Formula; Space group; Case; Theory; Result
Zr4CoPd; I422; -; DFT-LDA; D(E) averaged from about 0.4 eV below to about 0.4 eV above E_F 1.189 states/eV per atom
IrRhPt10; I4/mmm; -; optB88-vdW; D(E) averaged from about 0.4 eV below to about 0.4 eV above E_F 1.558 states/eV per atom
BeCuAgSnTe4; I-4; -; DFT (r2SCAN); "D(E) averaged from about 0.4 eV below to about 0.4 eV above E_F 0.185 states/eV per atom; ω_max(Γ) of the simulation cell 442.9 cm⁻¹; mixing enthalpy with respect to I-42m BeCu2SnTe4 and I-42m BeAg2SnTe4 3.269 meV atom⁻¹"
V3Ag2; Fmmm; -; DFT (PBEsol); D(E) averaged from about 0.4 eV below to about 0.4 eV above E_F 0.815 states/eV per atom
Pt2Au; Fmmm; -; DFT-LDA; D(E) averaged from about 0.4 eV below to about 0.4 eV above E_F 1.119 states/eV per atom
ScNi2In; Immm; -; TM; D(E) averaged from about 0.4 eV below to about 0.4 eV above E_F 0.677 states/eV per atom
Sb6GaP4As3; R3m; constrained to the In6GaP4As3 lattice; DFT (r2SCAN); D(E) averaged from about 0.4 eV below to about 0.4 eV above E_F 0.467 states/eV per atom
Y6BiO12; R-3; under uniaxial strain of -1.6% in the [0001] direction; r²SCAN+SOC; "D(E) averaged from about 0.4 eV below to about 0.4 eV above E_F 0.572 states/eV per atom; strain energy 2.391 meV atom⁻¹; longitudinal stress in uniaxial tension (+) or compression (−) -3.461 GPa"
Pt5Se6Te4; P3m1; +1.5% uniaxial strain along [11-20]; DFT-LDA; D(E) averaged from about 0.4 eV below to about 0.4 eV above E_F 0.347 states/eV per atom
Sc5Nb2O12; C2/m; -; DFT-LDA; D(E) averaged from about 0.4 eV below to about 0.4 eV above E_F 0.064 states/eV per atom
Pb3Si2Ge; Cm; -; hybrid DFT (HSE06); D(E) averaged from about 0.4 eV below to about 0.4 eV above E_F 0.070 states/eV per atom
NiPt2Au9; C2/m; (001) biaxial strain, ε = +1.5%; r²SCAN+SOC; D(E) averaged from about 0.4 eV below to about 0.4 eV above E_F 0.525 states/eV per atom
LaYSeS; Cm; -; optB86b-vdW; D(E) averaged from about 0.4 eV below to about 0.4 eV above E_F 0.489 states/eV per atom
ordered CaLaAl1.5Ga0.5Si2; Cm; -; DFT (r2SCAN); "D(E) averaged from about 0.4 eV below to about 0.4 eV above E_F 0.406 states/eV per atom; ω_max(Γ) of the simulation cell 459.2 cm⁻¹; mixing enthalpy with respect to P-3m1 CaLaAl2Si2 and P-3m1 CaLaGa2Si2 0.883 meV atom⁻¹"
Ta4Au; I4/m; -; WC; D(E) averaged from about 0.4 eV below to about 0.4 eV above E_F 0.875 states/eV per atom
ordered TiTaSi0.25Ge0.75; Amm2; constrained to the Zr4Ta4SiGe3 lattice; DFT (r2SCAN); D(E) averaged from about 0.4 eV below to about 0.4 eV above E_F 0.613 states/eV per atom
HfCu3Se2S2; Cmm2; -; r²SCAN+SOC; "D(E) averaged from about 0.4 eV below to about 0.4 eV above E_F 0.693 states/eV per atom; mixing enthalpy with respect to P-43m HfCu3S4 and P-43m HfCu3Se4 -4.439 meV atom⁻¹"
WAl; Pm-3m; -; optB88-vdW; D(E) averaged from about 0.4 eV below to about 0.4 eV above E_F 1.094 states/eV per atom
TaV3Nb2Ru2; Fmmm; -; DFT (PBEsol); "D(E) averaged from about 0.4 eV below to about 0.4 eV above E_F 0.672 states/eV per atom; Voigt–Reuss–Hill shear modulus 96.76 GPa; VRH Young's modulus 254.9 GPa; ω_max(Γ) of the simulation cell 297.4 cm⁻¹; mixing enthalpy with respect to P4/mmm Ta2NbRu and P4/mmm V2NbRu 33.53 meV atom⁻¹; ν (Hill average) 0.317"
Sc6P3TeSe2; C2/m; constrained to the Sc6As3TeSe2 lattice; TM; D(E) averaged from about 0.4 eV below to about 0.4 eV above E_F 0.423 states/eV per atom
W2V4C5Si; P3m1; -; r²SCAN+SOC; D(E) averaged from about 0.4 eV below to about 0.4 eV above E_F 0.608 states/eV per atom
Sc2ZrPdPt2; C2/c; (001) biaxial strain, ε = +2%; r²SCAN+SOC; D(E) averaged from about 0.4 eV below to about 0.4 eV above E_F 0.466 states/eV per atom
Ir3Co2; I4/mmm; -; optB88-vdW; "D(E) averaged from about 0.4 eV below to about 0.4 eV above E_F 1.316 states/eV per atom; spin polarization ratio near the Fermi energy -3.71 %; maximum site-projected spin moment 0.775 Bohr magnetons"
TiNbO4; Cmmm; -; AM05; D(E) averaged from about 0.4 eV below to about 0.4 eV above E_F 0.523 states/eV per atom
A15 Nb3In; -; -; DFT (r2SCAN); D(E) averaged from about 0.4 eV below to about 0.4 eV above E_F 1.266 states/eV per atom
Ta3Se2; I4/mmm; -; DFT (r2SCAN); D(E) averaged from about 0.4 eV below to about 0.4 eV above E_F 0.494 states/eV per atom
PdCd2Au; Fmmm; -; TM; D(E) averaged from about 0.4 eV below to about 0.4 eV above E_F 0.345 states/eV per atom
InGa2; I41/amd; -; vdW-DF-cx; D(E) averaged from about 0.4 eV below to about 0.4 eV above E_F 0.429 states/eV per atom
Sc2Au2CuAg; I4/mmm; -; N12; "D(E) averaged from about 0.4 eV below to about 0.4 eV above E_F 0.398 states/eV per atom; ω_max(Γ) of the simulation cell 242.2 cm⁻¹"
In6S2Se2Te5; C2/m; -; DFT (r2SCAN); D(E) averaged from about 0.4 eV below to about 0.4 eV above E_F 0.208 states/eV per atom
La6CuAuGa4; I4/mmm; -; HISS; "D(E) averaged from about 0.4 eV below to about 0.4 eV above E_F 0.614 states/eV per atom; ω_max(Γ) of the simulation cell 157.5 cm⁻¹"
Ta2Pd3; Fmmm; -; r²SCAN+SOC; D(E) averaged from about 0.4 eV below to about 0.4 eV above E_F 0.657 states/eV per atom